First-principles data

At the r²SCAN+rVV10 level, hydrodresserite (BaAl₂(CO₃)₂(OH)₄·3H₂O) shows an occupation n_2p per C atom of 1.4, a mean energy of the filled carbon 2p states measured from the valence band edge of -5.51 eV, an occupation n_2p per O atom of 5.0 and a mean energy of the filled oxygen 2p states measured from the valence band edge of -2.98 eV.